DFT results

compound, space group, case, functional, remark, E_form [eV per atom], measured
In2GaAlSb3As, Amm2, -, PBEsol, -, -0.12, -
orthorhombic ordered Mg0.5Cd0.5S0.5Te0.125Se0.375, Imm2, -, r2SCAN+rVV10, doubtful: it includes the strain energy of another functional's geometry, -1.11, -
monoclinic SnTiS4, C2/m, -, r2SCAN, doubtful: it includes the strain energy of another functional's geometry, -0.94, -
hexagonal BiLi3, P63/mmc, -, SCAN, doubtful: it includes the strain energy of another functional's geometry, -0.61, BiLi3 (Fm-3m): formation enthalpy = -232.3 kJ/mol
rock-salt YAs, Fm-3m, -, LDA, -, -1.62, "formation enthalpy = -77.4 kcal/mol, or -1.68 eV/atom (NaCl structure)"
rhombohedral NbSe2, R-3m, -, SevenNet-0 (machine-learned potential), doubtful: it includes the strain energy of another functional's geometry, -0.80, -
alpha-AgF2, Pbca, "sheet, 1 layer", PET-MAD-S 1.6 (machine-learned potential), doubtful: it includes the strain energy of another functional's geometry, -1.19, -
ordered CrBr0.5Cl2.5, -, 2D form, SCAN, doubtful: it includes the strain energy of another functional's geometry, -1.49, -
WMoSeTe3, Pm, -, PBEsol, doubtful: it includes the strain energy of another functional's geometry, -0.26, -
trigonal ordered Al2.5Ga0.5N2P, P31m, -, PET-OMat-S (machine-learned potential), -, -0.81, -
monoclinic ZrO2, -, -, PBE, doubtful: it includes the strain energy of another functional's geometry, -3.45, "formation enthalpy = -261.5 kcal/mol (monoclinic, 298 K)"
monoclinic WTa3O8, C2/m, -, r2SCAN, -, -2.59, -